{"compound": "VNbO₄", "system": "freestanding sheet", "method": "GGA-PBE", "E_f [eV/atom]": -2.12}
{"compound": "ZnSc₂TiO₆", "space_group": "#146", "method": "RPBE", "E_f [eV/atom]": -2.98}
{"compound": "In₃Ga₂As₅", "space_group": "#160", "method": "TPSS", "remark": "doubtful: it includes the strain energy of another functional's geometry", "E_f [eV/atom]": -0.23}
{"compound": "NiAs-type NiTe", "lab value": "formation enthalpy -0.195 eV/atom (NiAs type, 298 K)", "method": "rSCAN", "E_f [eV/atom]": -0.16}
{"compound": "Pd₂NI", "space_group": "#77", "method": "PET-MAD-S 1.6 (machine-learned potential)", "E_f [eV/atom]": 0.43}
{"compound": "Ga5P4As", "space_group": "I-4", "method": "PBE+D3", "E_f [eV/atom]": -0.42}
{"compound": "Si5Ge11", "space_group": "P3m1", "method": "PET-OMat-S (machine-learned potential)", "E_f [eV/atom]": 0.03}
{"compound": "CaTiAsI", "space_group": "#25", "method": "PET-OMat-S (machine-learned potential)", "remark": "doubtful: it relaxed to a cell whose proportions differ from the given one's by over 8%", "E_f [eV/atom]": -0.58}
{"compound": "NiIn₃", "space_group": "#221", "method": "r2SCAN meta-GGA", "remark": "doubtful: it includes the strain energy of another functional's geometry", "E_f [eV/atom]": 0.22}
{"compound": "CdSnO3", "space_group": "C2/m", "method": "optB86b-vdW", "remark": "doubtful: it includes the strain energy of another functional's geometry", "E_f [eV/atom]": -1.52}
{"compound": "Sr₂ScMnO₅F", "space_group": "#47", "method": "GGA-PBE", "remark": "not the ground state; doubtful: it includes the strain energy of another functional's geometry", "E_f [eV/atom]": -2.80}
{"compound": "RbSbRu2O6", "space_group": "P4/mmm", "method": "optB86b-vdW", "remark": "doubtful: it includes the strain energy of another functional's geometry", "E_f [eV/atom]": -1.21}